DFT results

Within RPBE//r²SCAN+rVV10, the etch step (*O)3SiF + F2(g) → (*O)2SiF2 + *OF (F2 breaking the Si-O back bond) on α-cristobalite SiO2(101) with 4.9 single silanols per nm² (1.63 nm² cell) (remark: not checked against measurements) is found to have an adsorption energy before reaction (negative if bound) of 0.01 eV and an energy of reaction, separated reactants to product of -0.69 eV. The reaction AsH3(g) → AsH2* + H* (dissociative adsorption) at the two atoms of one dimer (bare Ge and bare Ge) on clean Ge(001)-2×1, strained by +1.5% in its plane (2.64 nm² cell) was studied in RPBE//r²SCAN+rVV10 (remark: not checked against measurements), where its adsorption energy before reaction (negative if bound) equals -0.21 eV and its product energy referenced to the separated reactants equals -1.03 eV.